wz-GaN:Li,Si with 12.5% Li and 25% Si as percentages of all cation sites, unstressed single-domain crystal, disorder represented by a single Ga30Si12Li6N48 quasirandom cell
functional: r2SCAN+rVV10
remark: this method missed its lab check
piezoelectric tensor component d33: 2.7 pm/V
piezoelectric tensor component d31: -1.3 pm/V
piezoelectric tensor component d15: -2.7 pm/V
clamped-film piezoelectric coefficient d33,f along c: 2.06 pm/V

conversion of Mo(NH)F* and H* to Mo(NH)* and HF* on the mixed Mo–N termination of β-Mo2N(001)
functional: optB88-vdW//rev-vdW-DF2
remark: the same calculation in rev-vdW-DF2 missed its lab check; the barrier may be far too high, as the path may not begin at the reactant's lowest pose
activation barrier from reactants adsorbed at infinite separation: 2.71 eV

magnesium-doped ZrO2, antipolar orthorhombic phase (Pbca), 3.12% of cation sites doped, 1.56% of oxygen sites vacant as compensation, εxx = εyy = +2% referred to the polar phase's (001) plane, this phase's own lowest-energy orientation, one SQS realization, Zr31MgO63
functional: r²SCAN
remark: not checked against measurements
calculated Eg (counting any defect levels): 4.17 eV

hydroxylated m-ZrO2(-111) surface (4.5 bridging OH/nm²), reaction HfCpCl3 → Hf(C5H5)Cl2* + Cl* (HfCpCl3 = trichloro(cyclopentadienyl)hafnium), supercell area 1.33 nm², p_gas = 10 Pa
functional: transition-state theory on ωB97M-V//r2SCAN+rVV10
remark: r2SCAN+rVV10 missed its lab check on sticking probabilities
log10 kr (reverse reaction, kr in s⁻¹) at 250 °C: 2.5

amorphous In-Ga-Zn oxide (In:Ga:Zn = 5:1:3), O atom (bonded to 1 In and 2 Ga; 3.05 Å from the defect) at an O vacancy (charge 0; the missing O was bonded to 2 In, 1 Ga and 1 Zn; nearest metals In at 1.6 Å, In at 2.0 Å, Zn at 2.5 Å, Ga at 2.8 Å and Zn at 3.6 Å)
functional: LAK on r2SCAN geometries
remark: such values missed their lab check; a learned potential made the glass
¹⁷O QCC (C_Q): 5.06 MHz

isolated neutral Rb–Rh diatomic system, CM-frame energies, classical scattering off the repulsive wall of the lowest electronic state found
functional: scalar-relativistic CCSD(T)
remark: not checked against measurements; less sure, as one determinant describes the pair poorly
momentum-transport cross section for collisions at 100 eV: 4.59 Å²
momentum-transport cross section for collisions at 300 eV: 3.01 Å²
momentum-transport cross section for collisions at 1000 eV: 1.70 Å²
momentum-transport cross section for collisions at 3000 eV: 0.885 Å²

HfO2:Ti (6.25 cat%) in the monoclinic P21/c phase, 0 GPa, Hf30Ti2O64 quasirandom supercell, single configuration
functional: DFT-LDA
εr^S (static, mean): 18.5
smallest principal component of the clamped static dielectric tensor: 14.8
intermediate principal value of the clamped static dielectric tensor: 19.3
highest principal static relative permittivity at constant strain: 21.5

the gas-phase reaction ScCp2(NEt2) → ScCp2 + NEt2
functional: CCSD(T)//PBE0-D3(BJ)
remark: not checked against measurements
bond dissociation enthalpy (BDE) at 298 K: 332.7 kJ mol⁻¹